First-principles data

The point defect Mg_Si in 4H-carborundum (substitutional site 2a, coordination number 4 with C ligands, mean bond length at the site 1.88 Å) was studied in DD-RSH-CAM, where its minimum Mg–C interatomic distance in charge state +1 equals 2.11 Å, its Mg off-site displacement, q = +1 equals 0.05 Å, its minimum Mg–C interatomic distance in charge state 0 equals 2.04 Å, its Mg off-site displacement, q = 0 equals 0.07 Å, its minimum Mg–C interatomic distance in charge state -1 equals 2.06 Å and its Mg off-site displacement, q = -1 equals 0.05 Å.

The point defect Mgᵢ in cubic diamond (carbon) was studied in HSE06 hybrid DFT, where its minimum Mg–C interatomic distance in charge state +2 equals 1.72 Å, its minimum Mg–C interatomic distance in charge state +1 equals 1.72 Å and its minimum Mg–C interatomic distance in charge state 0 equals 1.71 Å.